Simulation summary

Q: What does optB88-vdW give for the (10-11) Co4Rh surface (R-3m) (thickness t = 6.6 Å)?
A: The total magnetic moment per atom is 1.52 μB per atom.

Q: What does optPBE-vdW give for AsBiIn4PSb (Pm)?
A: The V/N is 33.3 A^3/atom.